{"formula": "Sc6IrAg5", "sg": "#71", "case": "neutral silver vacancy (site 2 of 3), 24-atom cell, μi = μi(pure element)", "xc": "r2SCAN+SOC", "remark": "doubtful: it includes the strain energy of another functional's geometry", "E_form [eV]": 1.1}
{"formula": "Y2ZrCo2", "sg": "Immm", "case": "(100) surface, 5.6 Å film", "xc": "HSE06", "theoretical band gap [eV]": 0.0}
{"formula": "MgRuO3", "sg": "P6322", "xc": "MACE-MPA-0 (machine-learned potential)", "elastic stiffness coefficient c44 [GPa]": 41.19, "maximum zone-centre phonon frequency ω_max of the modelled cell [cm-1]": 636.1, "isotropic Poisson ratio (VRH)": 0.321, "vL (polycrystal) [km/s]": 6.218, "transverse acoustic velocity vT in polycrystalline form [km/s]": 3.193, "θD from elastic constants [K]": 473.4}
{"formula": "TaW2S4Se2", "sg": "#8", "xc": "LDA", "N(E) within ~0.4 eV of EF [states/eV per atom]": 0.310}
{"formula": "IrPTe", "sg": "#14", "xc": "DD-PBE0", "theoretical max. energy gap near EF [eV]": 0.886, "theoretical highest occupied to lowest unoccupied eigenvalue gap [eV]": 0.886}
{"formula": "(11-20)-oriented VCo2Si3 surface", "sg": "#160", "case": "film thickness 7.5 Å", "xc": "optB86b-vdW", "remark": "doubtful: it includes the strain energy of another functional's geometry", "surface energy γ [J m-2]": 2.4}
{"formula": "YSi3", "sg": "#139", "case": "scandium atom occupying an yttrium lattice site (17-fold site), 1 in every 8 substituted", "xc": "PET-OMat-S (machine-learned potential)", "ΔE_sub [eV]": 0.4}
{"formula": "(10-10)-oriented K2Mg2Si2O7 surface", "sg": "#162", "case": "film thickness 4.4 Å", "xc": "LDA", "CBM depth below vacuum [eV]": 1.0}